Computed values

compound & space group & method & mean atomic volume [Å^3/atom] \\
\hline
ordered Mg$_{0.5}$Zn$_{0.5}$O & P3m1, #156 & PET-MAD-S 1.6 (machine-learned potential) & 12 \\